Simulation summary

Q: What does HISS give for orthorhombic RuB2 (space group Pmmn, #59) (remark: without LO-TO splitting)?
A: The highest zone-center phonon frequency is 878 cm⁻¹.

Q: What does MACE-MPA-0 (machine-learned potential) give for trigonal SrIrRhO6 (space group P312, #149) (remark: without LO-TO splitting)?
A: The highest zone-center phonon frequency is 598 cm⁻¹.

Task: estimate the MACE-MPA-0 (machine-learned potential) result for tetragonal Zr4NiCu (space group P4/mmm, #123) (remark: without LO-TO splitting).
Answer: highest zone-center phonon frequency 195 cm⁻¹

Task: estimate the PBEsol result for tetragonal Hf2RhCu3 (space group P4mm, #99) (at 16 GPa) (remark: without LO-TO splitting).
Answer: highest zone-center phonon frequency 236 cm⁻¹

Q: What does MACE-MPA-0 (machine-learned potential) give for SrCu2SiSe4 (space group I-42m) (on the lattice of CaCu2SiSe4) (remark: without LO-TO splitting)?
A: The highest zone-center phonon frequency is 401 cm⁻¹.

Q: What does BEEF-vdW give for hexagonal LuHBr2 (space group P63/mmc, #194) (remark: without LO-TO splitting)?
A: The highest zone-center phonon frequency is 1075 cm⁻¹.

Task: estimate the PBEsol result for rhombohedral CsF3 (space group R-3m, #166) (remark: without LO-TO splitting).
Answer: highest zone-center phonon frequency 464 cm⁻¹

Task: estimate the SevenNet-0 (machine-learned potential) result for tetragonal BaVNiP2 (space group I-4m2, #119) (remark: without LO-TO splitting).
Answer: highest zone-center phonon frequency 322 cm⁻¹

Q: What does MACE-MPA-0 (machine-learned potential) give for orthorhombic Sr2AgZn (space group Amm2, #38) (remark: without LO-TO splitting)?
A: The highest zone-center phonon frequency is 121 cm⁻¹.

Task: estimate the SevenNet-l3i5 (machine-learned potential) result for trigonal Ge2Sn4Se5Te (space group P3m1, #156) (-1.5% biaxial strain in the (11-20) plane, other dimensions held) (remark: without LO-TO splitting).
Answer: highest zone-center phonon frequency 178 cm⁻¹

Task: estimate the PET-OMat-S (machine-learned potential) result for tetragonal Mn3Pt2 (space group P4/mmm, #123) (-1% uniaxial strain along [100]) (remark: not the ground state; without LO-TO splitting).
Answer: highest zone-center phonon frequency 244 cm⁻¹

Q: What does PET-OMat-S (machine-learned potential) give for trigonal In5AlN4As2 (space group P3m1, #156) (remark: without LO-TO splitting)?
A: The highest zone-center phonon frequency is 517 cm⁻¹.

Task: estimate the PET-MAD-S 1.6 (machine-learned potential) result for SrCaPtAu (space group F-43m) (remark: without LO-TO splitting).
Answer: highest zone-center phonon frequency 179 cm⁻¹

Task: estimate the HSE06 result for cubic MgRhPdZn (space group F-43m, #216) (remark: without LO-TO splitting).
Answer: highest zone-center phonon frequency 297 cm⁻¹

Q: What does PBEsol give for TiMoSi2 (space group C2/m) (remark: without LO-TO splitting)?
A: The highest zone-center phonon frequency is 417 cm⁻¹.

Task: estimate the r2SCAN result for monoclinic Sc4AsSb2Bi (space group P2/m, #10) (-3.6% biaxial strain in the (001) plane) (remark: without LO-TO splitting).
Answer: highest zone-center phonon frequency 274 cm⁻¹